We ran r²SCAN+rVV10 on cubic Cu (100)/cubic SrPd2 (100) and found that its work of interfacial separation is 2.63 J m-2, its minimum interfacial distance is 2.49 Å and its Φ(Cu) − Φ(SrPd2) is 0.735 eV.

When a cubic ScPd3 (100)/cubic CaS (100) Schottky contact is calculated with r²SCAN+rVV10 with HSE06 band edges (remark: this method failed a lab check: a barrier's change between two metals on one substrate), the barrier height Φ_Bn is 0.788 eV and the barrier height Φ_Bp is 2.61 eV.

We ran r²SCAN+rVV10 on orthorhombic Pd3B (010)/orthorhombic AlGaN2 (100) [wurtzite (11-20)] (remark: this method failed a lab check: work of separation) and found that its work of interfacial separation is 2.16 J m-2.

When cubic LiZnN (110)/cubic BeS (110) is calculated with r²SCAN+rVV10, the work of interfacial separation is 2.39 J m-2, the minimum interfacial distance is 1.68 Å and the interface dipole (ID) is -2.12 eV.

When the zircon-structured ZrSiO4 (100)/W (110) interface is calculated with r²SCAN+rVV10 with HSE06 band edges, the barrier height Φ_Bn is 1.92 eV.

When C2/m Al2O3(100) on Cmcm InVO4(011) is calculated with r²SCAN+rVV10 with HSE06 band edges, the E_v(Al2O3) - E_v(InVO4) is 1.97 eV and the E_c(Al2O3) - E_c(InVO4) is 3.96 eV.

When hexagonal ZrB2 (10-11)/cubic MgO (100), fit 2 is calculated with r²SCAN+rVV10 (remark: this method failed a lab check: work of separation), the work of interfacial separation is 1.20 J m-2.

We ran r²SCAN+rVV10 with HSE06 band edges on trigonal MgO2H2 (0001) deposited on cubic Mg2Sn (111) and found that its E_v(MgO2H2) - E_v(Mg2Sn) is -5.21 eV and its E_c(MgO2H2) - E_c(Mg2Sn) is 1.29 eV.

We ran r²SCAN+rVV10 on cubic Ag (111)/rhombohedral B6P (0001) and found that its minimum interfacial distance is 2.19 Å and its interface dipole (ID) is -0.726 eV.

When Mo2Be3B2 [No. 12] is calculated with DFT-r2SCAN, the bulk modulus B is 225 GPa.

We ran r²SCAN+rVV10 with HSE06 band edges on R-3m CuRhO2(10-14) on I41/amd LuVO4(100) and found that its E_v(CuRhO2) - E_v(LuVO4) is 2.09 eV and its E_c(CuRhO2) - E_c(LuVO4) is -0.0364 eV.

When Ti4Ta9V5Ge6C12 [No. 8] is calculated with DFT-r2SCAN, the crystal density is 9.95 g/cm^3, the energy relative to the most stable decomposition products is 7 meV per atom, the energy of cohesion is 7.03 eV/atom and the density of states at the Fermi energy is 0.38 per eV per atom.

When the GaN/AlN heterojunction on a (0001) GaN substrate is calculated with HSE06 with spin–orbit coupling (remark: this method failed a lab check: barrier for holes), the E_v(GaN) - E_v(AlN) is 0.494 eV. As measured, the interface of AlN with GaN has a valence band offset of 0.7 eV (GaN's edge is the higher).

When the 2D heterostructure SnS2/MoSi2N4 is calculated with r²SCAN+rVV10 with HSE06 band edges (remark: this method failed a lab check: barrier for holes), the E_v(MoSi2N4) - E_v(SnS2) is 1.40 eV.

We ran r²SCAN+rVV10 on cubic MgS (100)/trigonal Tm2O2S (01-11) and found that its work of interfacial separation is 1.19 J m-2, its minimum interfacial distance is 2.04 Å and its interface dipole (ID) is 0.0977 eV.

We ran r²SCAN+rVV10 with HSE06 band edges on cubic NaCl (110) deposited on orthorhombic LaRhO3 (100) and found that its E_v(NaCl) - E_v(LaRhO3) is -3.90 eV and its E_c(NaCl) - E_c(LaRhO3) is 0.635 eV.

When P42/mnm TaO2(110) on Pm-3m SrTiO3(100) is calculated with r²SCAN+rVV10, the minimum interfacial distance is 1.89 Å and the interface dipole (ID) is 0.538 eV.

We ran r²SCAN+rVV10 with HSE06 band edges on rhombohedral Al2O3 (01-12) deposited on orthorhombic MgNb2O6 (010) and found that its E_v(Al2O3) - E_v(MgNb2O6) is 0.682 eV and its E_c(Al2O3) - E_c(MgNb2O6) is 3.70 eV.

When hexagonal YCu5 (0001)/trigonal Mg3Sb2 (01-11), fit 2 is calculated with r²SCAN+rVV10 (remark: this method failed a lab check: work of separation), the work of interfacial separation is 1.99 J m-2.

When cubic LaPb3 (100)/cubic Li3Sb (110) is calculated with r²SCAN+rVV10, the minimum interfacial distance is 2.91 Å and the interface dipole (ID) is -0.324 eV.

When Pm-3m SrTiO3(110) on R-3c LaAlO3(10-14) is calculated with r²SCAN+rVV10 with HSE06 band edges, the E_v(SrTiO3) - E_v(LaAlO3) is 0.0499 eV and the E_c(SrTiO3) - E_c(LaAlO3) is -1.86 eV. Experiment gives the interface of SrTiO3 with LaAlO3 a valence band offset of 0.35 eV (SrTiO3's edge is the higher, LaAlO3 film grown by molecular beam epitaxy on SrTiO3, core-level photoemission).

When Pt3Au/Al2O3 is calculated with r²SCAN with HSE06 band edges (remark: a learned potential made the glass; doubtful), the barrier height Φ_Bp is 3.31 eV.

We ran r²SCAN+rVV10 on cubic Pt (111)/rhombohedral GeTe (11-20) and found that its minimum interfacial distance is 2.37 Å and its interface dipole (ID) is 1.08 eV.

We ran r²SCAN+rVV10 with HSE06 band edges on cubic BaSe (100) deposited on rhombohedral Y6WO12 (11-20) and found that its E_v(BaSe) - E_v(Y6WO12) is 1.79 eV and its E_c(BaSe) - E_c(Y6WO12) is 0.0391 eV.